Calculated properties

Crystal	Symmetry	Case	Method	Remark	Energy of formation [eV/atom]	measured
InSc2AlN4	P-4m2	-	LDA	-	-1.4	-
dicobalt silicide (Co2Si)	Pnma	FM ordering	LDA	doubtful: it includes the strain energy of another functional's geometry	-0.4	Co2Si (Pnma): formation enthalpy = -115 kJ/mol, or -0.399 eV/atom (298 K)
Ti3Co3Ge2Si	P-6	-	GGA-PBE	-	-0.6	-
InAlO3	R-3c	-	PBE+D3	-	-2.2	-
Ir2PtNi	Pmmm	-	GGA-PBEsol	-	0.1	-
InBNP	R3m	-	GGA-PBEsol	-	-0.2	-
NbW2Si6	C222	-	PET-MAD-S 1.6 (machine-learned potential)	-	-0.3	-
Mg2InAl3O8	R-3m	-	SevenNet-l3i5 (machine-learned potential)	-	-2.7	-
platinum dibismuthide (PtBi2)	P-3m1	initial space group C2/m	PET-MAD-S 1.6 (machine-learned potential)	-	-0.2	-
Nb2TiRe	P2/m	-	BLYP	doubtful: it includes the strain energy of another functional's geometry	-0.1	-
B2NSb	P-6m2	-	MACE-MPA-0 (machine-learned potential)	doubtful: it includes the strain energy of another functional's geometry	1.7	-
CuInSn	Cm	-	GGA-PBEsol	-	0.0	-
CaMnF4	I4/mcm	-	r2SCAN+rVV10	doubtful: it includes the strain energy of another functional's geometry	-3.6	-
LaPt2Zn	P63/mmc	-	GGA-PBEsol	-	-0.9	-
Cs2CdPbI6	Fm-3m	-	PBEsol+D3	-	-1.3	-
Ca3Hf3Si2C2	P-4m2	-	SCAN	doubtful: it includes the strain energy of another functional's geometry	-0.2	-
TiTaMo2	Pmmm	-	PET-OMAD-S (machine-learned potential)	-	-0.1	-
InGa2Sb3	P63mc	-	revPBE	doubtful: it includes the strain energy of another functional's geometry	-0.1	-
WZrTi2Si8	Amm2	-	r²SCAN	-	-0.4	-
ScGe2SbSe5	P3m1	-	LDA	-	-0.6	-
Li2ZnNb2O7	I4/mmm	-	r2SCAN+rVV10	-	-2.4	-
SbGa2PAs2	Imm2	-	GGA-PBEsol	-	0.0	-
TiAgAl2	P4/mmm	-	SevenNet-0 (machine-learned potential)	-	-0.3	-
Hf3SiO8	P2/m	-	GGA-PBEsol	-	-3.3	-
PbHg2S2Se	P3m1	-	GGA-PBE	-	-0.2	-
Ga5AlN6	P3m1	-	PET-OMAD-S (machine-learned potential)	-	-0.8	-
Sb4Ga3BN8	Pm	-	GGA-PBEsol	doubtful: it includes the strain energy of another functional's geometry	0.0	-
Al2B4N3P3	Amm2	-	PBE+D3(BJ)	-	-0.3	-
CuSc2Al3O8	P1	-	GGA-PBEsol	doubtful: it includes the strain energy of another functional's geometry	-3.0	-
V3Co4NiSi4	Pm	-	WC	doubtful: it includes the strain energy of another functional's geometry	-0.6	-
SbB5N6	R32	-	PBE+D3	doubtful: it includes the strain energy of another functional's geometry	-0.5	-
Pt2GeSi	Pmn21	-	r²SCAN	doubtful: it includes the strain energy of another functional's geometry	-0.6	-